{"formula": "Zr2MnIr2CuAl2", "sg": "P-4m2", "xc": "DFT-HSE06", "remark": "without LO-TO splitting", "highest-frequency Γ mode without LO–TO splitting [1/cm]": 343}
{"formula": "MnCo2Pt5", "sg": "Cmmm", "xc": "DFT-PBEsol", "calculated density [g/cm^3]": 17.31, "average nearest-neighbour interatomic distance [Å]": 2.675, "a-axis length [Å]": 5.373, "cell parameter along the b axis [Å]": 7.594, "unit-cell edge length c [Å]": 5.398, "⟨d⟩ from the Pt site to its 12 NNs [Å]": 2.691}
{"formula": "ZnHg4SeTe4", "sg": "R3m, rhombohedral", "case": "under uniaxial strain of -1% in the [0001] direction", "xc": "GAM", "mean atomic volume [Å³ per atom]": 36.4}
{"formula": "Cu4Si2TeSe5", "sg": "Cm, monoclinic", "xc": "DFT-r2SCAN", "calculated density [g/cm^3]": 5.344, "average nearest-neighbour interatomic distance [Å]": 2.345, "a-axis length [Å]": 6.879, "cell parameter along the b axis [Å]": 11.65, "unit-cell edge length c [Å]": 6.876, "conventional unit-cell parameter β [deg]": 110.1}
{"formula": "Cu2SrO2", "sg": "I41/amd, tetragonal", "case": "under biaxial strain of +2% in the (001) plane", "xc": "rigid-ion Morse (force field)", "remark": "doubtful: it relaxed to a cell whose proportions differ from the given one's by over 8%", "elastic strain energy [meV/atom]": 2.993, "mean in-plane stress σ∥ (positive = tensile) [GPa]": 1.664}
{"formula": "RuAsSe", "sg": "P21/c, monoclinic", "case": "in the FeAsSe lattice", "xc": "DFT-HSE06", "calculated VBM–CBM gap [eV]": 1.45}
{"formula": "InKRbSb", "sg": "P-6m2, hexagonal", "xc": "DFT-PBEsol", "mean atomic volume [Å³ per atom]": 37.5}
{"formula": "V7Mo", "sg": "I4/mmm", "xc": "PET-OMat-S (machine-learned potential)", "formation energy per atom [eV/atom]": -0.03}
{"formula": "BaAg2SiTe3Se", "sg": "Cmm2", "xc": "DFT-HSE06", "calculated VBM–CBM gap [eV]": 1.02}
{"formula": "monoclinic tungsten trioxide", "sg": "P21/c, monoclinic", "case": "under biaxial strain of +1% in the (010) plane", "xc": "DFT-HSE06", "remark": "doubtful", "hole conductivity effective mass (directional harmonic mean) [m_0]": 1.641}
{"formula": "Zn2HgCdTe4", "sg": "Pm, monoclinic", "xc": "GW (G0W0@PBEsol)", "calculated VBM–CBM gap [eV]": 1.19}
{"formula": "Sr2CuSb", "sg": "Fm-3m", "xc": "DFT-HSE06", "calculated VBM–CBM gap [eV]": 0.48}
{"formula": "Fe2PbSi", "sg": "P4/mmm", "xc": "RPA@PBEsol", "remark": "doubtful: it includes the strain energy of another functional's geometry", "formation energy per atom [eV/atom]": 0.25}
{"formula": "C10H12Sb2O4", "sg": "P-1, triclinic", "xc": "HSE06+D3", "calculated minimum direct band gap [eV]": 4.479}
{"formula": "tetragonal scheelite bismuth vanadate", "sg": "I41/a, tetragonal", "case": "under biaxial strain of +0.8% in the (001) plane", "xc": "DFT-HSE06", "effective mass of electrons [m_0]": 1.09}
{"formula": "Zn2Cs2SbP", "sg": "P-6m2, hexagonal", "case": "P-6m2-ordered, unlike-pair fraction 0%", "xc": "DFT-r2SCAN", "a-axis length [Å]": 4.363, "unit-cell edge length c [Å]": 11.89, "calculated density [g/cm^3]": 4.652, "average nearest-neighbour interatomic distance [Å]": 2.949}
{"formula": "TiCdTl2S4", "sg": "I-42m, tetragonal", "xc": "WC", "hole conductivity effective mass (directional harmonic mean) [m_0]": 0.755}
{"formula": "C6H12N2PdS4", "sg": "P-1", "case": "-1% biaxial strain in the (100) plane", "xc": "r2SCAN+rVV10", "mean atomic volume [Å³ per atom]": 10.8}
{"formula": "ZrNbCoSi2", "sg": "I-4m2", "xc": "DFT-r2SCAN", "near-Fermi-level density of states (DOS, window half-width ≈ 0.2 eV) [states/eV per atom]": 0.533, "spin polarisation of the electronic states near the Fermi level [%]": 3.65, "arithmetic mean of the Voigt and Reuss shear moduli [GPa]": 62.30, "Young's modulus (Voigt–Reuss–Hill average) [GPa]": 165.5, "elastic stiffness c11 [GPa]": 214.3, "elastic stiffness c12 [GPa]": 136.5}
{"formula": "C2H2Cl4", "sg": "P21/c, monoclinic", "xc": "evGW0@r2SCAN", "calculated VBM–CBM gap [eV]": 9.01}
{"formula": "Ti2SrPbO6", "sg": "P4/mmm, tetragonal", "case": "at 2 GPa", "xc": "DFT-r2SCAN", "a-axis length [Å]": 3.912, "unit-cell edge length c [Å]": 7.831, "calculated density [g/cm^3]": 6.742, "average nearest-neighbour interatomic distance [Å]": 2.114, "minimum distance from O to its nearest neighbors [Å]": 1.945, "longest O–X distance (X = first-shell neighbor) [Å]": 1.970}
{"formula": "Gd2CN2O2", "sg": "P-3m1", "case": "+1.5% biaxial strain in the (0001) plane, other dimensions held", "xc": "DFT-PBEsol", "net spin moment [μB per atom]": 2.00}
{"formula": "MoFeMn2O6", "sg": "R3, rhombohedral", "xc": "DFT-r2SCAN", "remark": "doubtful: the run may have ended in a false, metastable or unconverged electronic or spin state", "formation energy per atom [eV/atom]": -1.92}
{"formula": "PtS2Cl6", "sg": "P-1, triclinic", "case": "at 1 GPa", "xc": "TASK", "calculated minimum direct band gap [eV]": 2.342}
{"formula": "C4Cl3CoO4Si", "sg": "R3, rhombohedral", "case": "at 1.5 GPa", "xc": "r2SCAN+D3(BJ)", "calculated minimum direct band gap [eV]": 4.214}
{"formula": "Sr3Al2In4", "sg": "C2/m", "xc": "DFT (LDA)", "mean atomic volume [Å³ per atom]": 27.0}
{"formula": "Hf2PbC", "sg": "P63/mmc", "xc": "DFT-HSE06", "calculated VBM–CBM gap [eV]": 0.00}
{"formula": "RhMgCa2O6", "sg": "R-3, rhombohedral", "case": "in the Sr2MgRhO6 lattice", "xc": "DFT-r2SCAN", "average nearest-neighbour interatomic distance [Å]": 2.035, "⟨d⟩ from the Ca site to its 12 NNs [Å]": 2.792}
{"formula": "Mn7Pt", "sg": "P-6m2, hexagonal", "xc": "DFT-PBEsol", "mean atomic volume [Å³ per atom]": 10.9}
{"formula": "Pb2SSe", "sg": "P4/mmm, tetragonal", "xc": "DFT-r2SCAN", "formation energy per atom [eV/atom]": -0.67}
{"formula": "Y5LaSb6", "sg": "C2/m, monoclinic", "xc": "PET-OMat-S (machine-learned potential)", "formation energy per atom [eV/atom]": -1.18}
{"formula": "ZnSn2PbS4", "sg": "P2/m, monoclinic", "xc": "DFT-PBEsol", "near-Fermi-level density of states (DOS, window half-width ≈ 0.2 eV) [states/eV per atom]": 0.101}